First-principles data

Within PBEsol ΔSCF on r2SCAN geometries, Mg replacing B (Mg_{B}) in hexagonal boron nitride (at the measured lattice, charge -1, atom: B with 3 N at 1.38 to 1.48 Å, 2.5 Å from the defect) (remark: such values missed their lab check, which had only other elements) is found to have an E_B(B 1s) − E_B(B 1s, perfect crystal) of -1.63 eV.